Formula & Space group & Theory & Result \\
\hline
MgCuZn$_{2}$Se$_{4}$ & I$\bar{4}$2m & HISS & near-Fermi-level density of states (DOS, window half-width ≈ 0.4 eV) 0.461 states/eV per atom \\
HfPtGa2 & Cmcm & GGA-PBEsol & near-Fermi-level density of states (DOS, window half-width ≈ 0.4 eV) 0.366 states/eV per atom; Hill shear modulus 60.72 GPa; modulus of elasticity (Hill average) 161.9 GPa; ω$_{max}$(Γ) of the simulation cell 251.2 cm-1; ν$_{VRH}$ 0.333; polycrystalline P-wave velocity 4.316 km s⁻¹ \\